Calculated properties

Within DFT-r2SCAN, barium tellurate (C2/c) is found to have an E_form of -1.94 eV per atom.
thallium carbodiimide (C2/m) was studied in rev-vdW-DF2, where its atomic volume equals 21.2 A^3/atom.
Within DFT-r2SCAN, ZnLi₄F₆ (C2) is found to have an E_form of -2.99 eV per atom.
Within DFT-r2SCAN, magnesium tetraboride (Pnma) is found to have a density of 2.52 g/cm3, an energy relative to the most stable decomposition products of -7 meV/atom and a cohesive energy (E_coh) of 5.47 eV per atom. When it is measured, the density is 2.495 g/cm³ (pycnometry).
BaAg₂S₂ (P-3m1) was studied in DFT-HSE06, where its calculated bandgap energy equals 2.00 eV.
Na₆Ge₂O₇ (P1) was studied in a learned potential, on a structure that the potential relaxed and DFT didn't, where its volume after relaxation with a machine-learning interatomic potential instead of DFT equals 14.81 A^3/atom, its ΔEf with both energy and relaxation from an ML potential instead of DFT equals -1.976 eV per atom and its MLIP energy above competing phases (MLIP-relaxed structure, no DFT relaxation) equals 41 meV/atom.
lead diiodide (R-3) was studied in r2SCAN+rVV10, where its E_form equals -0.69 eV per atom. In the lab, PbI2 (trigonal, P-3m1) shows a formation enthalpy of -175.5 kJ/mol (298 K).
Within the learned potential PET-MAD, at its own relaxed structure and not DFT's, Pd₃Cs₂AsSe₃ (R3m) is found to have an equilibrium volume predicted by a machine-learned interatomic potential of 31.62 A^3/atom, a MLIP formation energy of the MLIP-relaxed structure of -0.755 eV per atom and a ML-potential energy above competing phases at the potential's own optimised structure of 56 meV/atom.